Computed values

formula & space group & method & result \\
\hline
PdNa$_{2}$O$_{3}$ & C2/m & HSE06 & clamped-ion dielectric permittivity ε(∞) 5.04; RI 2.24; double refraction 0.583; reflectivity below the band gap 0.147; α$_{e}$ 9.05 Å³ per formula unit \\
SrIn2Te2Se2 & Cccm & HSE06 & clamped-ion dielectric permittivity ε(∞) 6.76; RI 2.60; double refraction 0.522; reflectivity below the band gap 0.198; α$_{e}$ 35.9 Å³ per formula unit \\
Sr$_{2}$GeO$_{4}$ & Pna2$_{1}$ & r2SCAN & clamped-ion dielectric permittivity ε(∞) 3.23; ionic dielectric constant 9.34; RI 1.80; double refraction 0.018; reflectivity below the band gap 0.081; α$_{e}$ 10.6 Å³ per formula unit \\
Al$_{2}$SeS$_{2}$ & I4$_{1}$md & HSE06 & clamped-ion dielectric permittivity ε(∞) 4.37; RI 2.09; double refraction 0.043; reflectivity below the band gap 0.125; α$_{e}$ 15.2 Å³ per formula unit \\